{"compound": "MgY2CaO", "space_group": "P4/mmm, No. 123", "method": "DFT (r2SCAN)", "mean Bader effective charge Q_B of Ca [e]": 1.21, "mean Bader effective charge Q_B of Y [e]": 0.83, "mean Bader effective charge Q_B of Mg [e]": -1.28, "mean Bader effective charge Q_B of O [e]": -1.59}
{"compound": "Ca2AgIn5", "space_group": "Cmcm", "method": "DFT (r2SCAN)", "mean Bader effective charge Q_B of Ca [e]": 1.39, "mean Bader effective charge Q_B of Ag [e]": -0.89, "mean Bader effective charge Q_B of In [e]": -0.38}
{"compound": "OsGd6O12", "space_group": "R-3, No. 148", "method": "DFT (r2SCAN)", "mean Bader effective charge Q_B of Gd [e]": 2.15, "mean Bader effective charge Q_B of Os [e]": 2.57, "mean Bader effective charge Q_B of O [e]": -1.29}
{"compound": "K3LaP2O8", "space_group": "P21/m, No. 11", "method": "DFT (r2SCAN)", "mean Bader effective charge Q_B of K [e]": 0.87, "mean Bader effective charge Q_B of La [e]": 2.28, "mean Bader effective charge Q_B of P [e]": 3.85, "mean Bader effective charge Q_B of O [e]": -1.57}
{"compound": "CdPbAs2O7", "space_group": "P-1, No. 2", "method": "DFT (r2SCAN)", "mean Bader effective charge Q_B of Pb [e]": 1.54, "mean Bader effective charge Q_B of Cd [e]": 1.41, "mean Bader effective charge Q_B of As [e]": 2.80, "mean Bader effective charge Q_B of O [e]": -1.22}
{"compound": "SnRu2Sc3", "space_group": "P4/mmm, No. 123", "method": "DFT (r2SCAN)", "mean Bader effective charge Q_B of Sc [e]": 1.47, "mean Bader effective charge Q_B of Ru [e]": -1.67, "mean Bader effective charge Q_B of Sn [e]": -1.07}
{"compound": "Cu3Er2CsSe5", "space_group": "Cmcm, No. 63", "method": "DFT (r2SCAN)", "mean Bader effective charge Q_B of Cs [e]": 0.78, "mean Bader effective charge Q_B of Er [e]": 1.87, "mean Bader effective charge Q_B of Cu [e]": 0.36, "mean Bader effective charge Q_B of Se [e]": -1.12}
{"compound": "Rh3Te8", "space_group": "R-3", "method": "r²SCAN+rVV10", "mean Bader effective charge Q_B of Rh [e]": -0.19, "mean Bader effective charge Q_B of Te [e]": 0.07}